DFT results

crystal; symmetry; method; E(VB) − E(VB−1) [eV]
LuRbCs2Cl6; Fm-3m; r²SCAN+rVV10; 0.00
PtBeF6; R-3; r²SCAN; 0.22
SnTiO4; I4_1md; r²SCAN; 0.54
C3H9In; R-3; r²SCAN+rVV10; 0.00
TmSm2Na3S6; C2/m; r²SCAN; 0.00
BeKP; C2/m; r²SCAN; 0.16
zircon-type ScAsO4; -; r²SCAN; 0.08
NaH2PO4·2H2O; P212121; r²SCAN; 0.00
CdRb2Br3Cl; Immm; r²SCAN+rVV10; 0.01
Sn2GeS4; P21/m; r²SCAN+rVV10; 0.33
Ca6N3IF2; P-3m1; r²SCAN; 0.00
Sr3AsN; Pnma; r²SCAN+rVV10; 0.00
La2Se3O12; C2/c; r²SCAN; 0.00
AcHF4; Cmcm; r²SCAN; 0.00
Dy3TbLi4Te8; R-3m; r²SCAN+rVV10; 0.00
C16H13N3O4; P-1; r²SCAN+rVV10; 0.11